ordered MoSe₁.₅Te₀.₅ (Cm, monoclinic), isolated sheet, 2L by PBE+D3(BJ) -> mean distance to the closest neighbouring atom 2.558 Å, thickness excluding van der Waals radii 10.09 Å, average spacing between adjacent layers 6.532 Å
4H-tin disulfide, isolated sheet, 3L by r2SCAN+D3(BJ) -> mean distance to the closest neighbouring atom 2.569 Å, thickness excluding van der Waals radii 14.89 Å, average spacing between adjacent layers 5.981 Å
Th2SiGe (Pmc21), (010) surface, 5.9 Å film by DFT-r2SCAN -> mean distance to the closest neighbouring atom 2.826 Å, film thickness measured between the outermost atomic centers 4.109 Å, shortest nearest-neighbor distance 2.693 Å
zinc blende gallium bismuthide(110) slab, thickness t = 6.7 Å by DFT-PBEsol -> mean distance to the closest neighbouring atom 2.736 Å, film thickness measured between the outermost atomic centers 5.006 Å, shortest nearest-neighbor distance 2.732 Å
CoFe₂(100) slab (Fmmm, orthorhombic), thickness t = 7.1 Å by DFT-PBE -> mean distance to the closest neighbouring atom 2.391 Å, film thickness measured between the outermost atomic centers 5.603 Å, shortest nearest-neighbor distance 2.368 Å
tiemannite (mercury selenide), (110) face, thickness t = 4.4 Å by DFT-PBE -> mean distance to the closest neighbouring atom 2.614 Å, film thickness measured between the outermost atomic centers 2.625 Å, shortest nearest-neighbor distance 2.614 Å
IrO2 (P42/mnm), (100) surface, 11.4 Å film by DFT-PBE -> mean distance to the closest neighbouring atom 1.976 Å, film thickness measured between the outermost atomic centers 11.06 Å, shortest nearest-neighbor distance 1.960 Å
Ag₂BaS₂(112̄0) slab (P3̄m1, trigonal), thickness t = 8.6 Å by DFT-PBEsol -> mean distance to the closest neighbouring atom 2.612 Å, film thickness measured between the outermost atomic centers 6.560 Å, shortest nearest-neighbor distance 2.446 Å